Computed values

Task: estimate the r2SCAN with semicore states result for an O atom (bonded to 2 In, 1 Ga and 1 Zn at 1.92 to 2.37 Å) in amorphous InGaZnO_x (In/Ga/Zn molar ratio 2/2/1) (defect-free, melt-quenched sample 7) (remark: such values missed their lab check; a learned potential made the glass).
Answer: quadrupole coupling C_Q of ¹⁷O 3.55 MHz

Task: estimate the DFT (LDA) result for polar orthorhombic (Pca21) HfO2 with La on 6.25% of the cation sites, Si on 3.12% of the cation sites and compensating vacancies on 1.56% of the O sites (stress-free, one quasi-random Hf29La2SiO63 cell, single domain, axis 1 the long one and 3 along the polarization as counted from fluorite) (remark: not checked against measurements; a more distorted form of the stress-free polar phase is lower).
Answer: piezoelectric constant e33 -1.27 C/m², piezoelectric constant e31 -0.81 C/m², piezoelectric constant e32 -1.09 C/m², piezoelectric constant e15 0.01 C/m² and piezoelectric constant e24 0.80 C/m²

Q: What does PBEsol + defect scattering theory give for interstitial W in WSi2 (I4/mmm) (remark: not checked against measurements; only the initial slope, as a whole at.% may add far less; a host atom left its site as it relaxed)?
A: The residual resistivity in the dilute limit (averaged over directions) is 141 μΩ cm per at.%.

Q: What does r2SCAN with semicore states give for an O atom (bonded to 3 In and 1 Zn at 1.98 to 2.35 Å) in amorphous InGaZnO_x (In/Ga/Zn molar ratio 5/1/6) (defect-free, melt-quenched sample 2) (remark: such values missed their lab check; a learned potential made the glass)?
A: The quadrupole coupling C_Q of ¹⁷O is -3.51 MHz.

Task: estimate the hybrid DFT (HSE06) result for the F–vacancy complex (FO–VZr) in monoclinic ZrO2 (energetically preferred configuration in each charge state) (remark: not checked against measurements).
Answer: change in formation energy at a hydrostatic volume change of -1.5% (charge -3, Fermi level at the valence band top) 136 meV, change in formation energy at a hydrostatic volume change of +1.5% (charge -3, Fermi level at the valence band top) -106 meV, change in formation energy at -2% biaxial strain in the (001) plane (charge -3, Fermi level at the valence band top) 417 meV, change in formation energy at +2% biaxial strain in the (001) plane (charge -3, Fermi level at the valence band top) -396 meV, change in formation energy at -1% strain under uniaxial stress along [100] (charge -3, Fermi level at the valence band top) 140 meV and change in formation energy at +1% strain under uniaxial stress along [100] (charge -3, Fermi level at the valence band top) -147 meV

Task: estimate the hybrid DFT (HSE06) result for V_O with 2 added F near the a-SiO2/a-InGaZnO4 interface (within non-crystalline InGaZnO4, 3.3 Å from interface no. 1) (remark: one site in one model; includes a wider rearrangement of the stack; a lower structure may be missing; not checked against measurements).
Answer: binding energy (positive if bound) relative to 2 free F atoms (Fermi level at the VBM of amorphous InGaZnO4) 3.20 eV, binding energy (positive if bound) relative to 2 free F atoms (Fermi level at mid-gap of amorphous InGaZnO4) 5.82 eV and binding energy (positive if bound) relative to 2 free F atoms (Fermi level at the CBM of amorphous InGaZnO4) 8.45 eV

Q: What does LAK on r2SCAN geometries give for an O atom (bonded to 2 In and 2 Zn; 3.78 Å from the defect) at an O vacancy holding one H (charge -1; as H on metal; the missing O was bonded to 2 In, 1 Ga and 1 Zn; nearest metals Zn at 2.1 Å, Ga at 2.2 Å, In at 2.6 Å, Ga at 3.2 Å and In at 3.2 Å) in amorphous InGaZnO4 of low density (4.75 g/cm³) (remark: such values missed their lab check; a learned potential made the glass; it may ionize in a larger cell; metals trap two of the electrons, and in HSE06 such forms are almost never as stable as charge +1; includes a lasting rearrangement of the glass)?
A: The quadrupole coupling C_Q of ¹⁷O is 3.05 MHz.

Task: estimate the transition-state theory on PBE0-D3(BJ) result for the gas-phase reaction P(NEt2)3 → PH(NEt2)2 + EtN=CHMe (remark: not checked against measurements).
Answer: log10 of the high-pressure rate constant in s⁻¹ (200 °C) -13.8, log10 of the high-pressure rate constant in s⁻¹ (300 °C) -9.0 and log10 of the high-pressure rate constant in s⁻¹ (400 °C) -5.6